Simulation summary

Cd2Zn3Se5 (R3m) was studied in DD-r2SCANH+SOC, where its calculated band gap equals 1.98 eV.